Computed values

Crystal, Symmetry, Theory, Result
NaBiMgCl6, "P-31c, no. 163", r2SCAN shifted to the HSE06 gap with spin–orbit coupling, refractive index at long wavelengths 1.92; electronic permittivity 3.67; refractive index at 589 nm 1.99; birefringence at long wavelengths 0.064; birefringence at 589 nm 0.073; Abbe number 16
HfNiPdAl, "P63mc, no. 186", r²SCAN, states at Fermi level with spin-orbit coupling 0.59 per eV per atom